{"formula": "subsurface O interstitial at the Si-terminated Mo3Si(110) surface", "case": "oxygen overlayer of 10.3 atoms/nm² (7 per cell), most loosely bound atom at its most stable interstitial site 2.15–4.3 Å deep, others left adsorbed", "xc": "BEEF-vdW on rescaled rev-vdW-DF2 geometries", "remark": "the same calculation in rev-vdW-DF2 missed its lab check on pure metals", "relative energy vs. surface O [eV]": 3.20}
{"formula": "subsurface interstitial O under the Cu(111) surface", "case": "the most weakly bound atom of an adsorbed layer of 9.9 O atoms/nm² (5 per cell), with the others left on the surface, most stable site 2.15 to 4.3 Å deep", "xc": "r2SCAN+rVV10 on rescaled rev-vdW-DF2 geometries", "remark": "the same calculation in rev-vdW-DF2 missed its lab check on pure metals; the layer reconstructs the surface, and other reconstructions may be lower; a whole plane shifted sideways, so it may depend on the slab's size; metastable, as a structure with a displaced host atom lies lower; reference state: metastable, as a structure with a displaced host atom lies over 1 eV lower", "relative energy vs. surface O [eV]": -0.58}
{"formula": "subsurface interstitial O under the ferromagnetic Ni(111) surface", "case": "the most weakly bound atom of an adsorbed layer of 4.2 O atoms/nm² (2 per cell), with the others left on the surface, most stable site up to 2.15 Å deep", "xc": "rev-vdW-DF2", "remark": "this method missed its lab check on pure metals", "relative energy vs. surface O [eV]": 2.43}
{"formula": "subsurface O interstitial at the Sc-terminated ScSi(010) surface", "case": "axes c < a < b, the most weakly bound atom of an adsorbed layer of 10.3 O atoms/nm² (6 per cell), with the others left on the surface, most stable site 2.15 to 4.3 Å deep", "xc": "r2SCAN+rVV10 on rescaled rev-vdW-DF2 geometries", "remark": "the same calculation in rev-vdW-DF2 missed its lab check on pure metals; a whole plane shifted sideways, so it may depend on the slab's size; reference state: metastable, as a structure with a displaced host atom lies lower", "relative energy vs. surface O [eV]": 0.49}
{"formula": "Ru(10-11) with subsurface interstitial O", "case": "oxygen overlayer of 4.5 atoms/nm² (3 per cell), most loosely bound atom at its most stable interstitial site 2.15–4.3 Å deep, others left adsorbed", "xc": "r2SCAN+rVV10 on rescaled rev-vdW-DF2 geometries", "remark": "the same calculation in rev-vdW-DF2 missed its lab check on pure metals", "relative energy vs. surface O [eV]": 3.90}